With DFT-PBEsol, we obtain for Se_S (3-fold site) in cubic Mo4GaS8 (12.5% Se doping) (remark: doubtful: the cells may differ in a second way, such as a distortion that only some of them made, so their differences needn't come from the stated change) a near-Fermi-level density of states (DOS, window half-width ≈ 0.4 eV) of 0.515 states/eV per atom.
Calculations on Mn_Nb in cubic BaNbO3 (25% Mn doping) with PBEsol+SOC yield a near-Fermi-level density of states (DOS, window half-width ≈ 0.4 eV) of 0.265 states/eV per atom, a net μ_spin per cell of 3.943 μ_B, a maximum local spin moment of 4.252 μ_B and a largest single-atom μ_orb (magnitude) of 0.014 μ_B.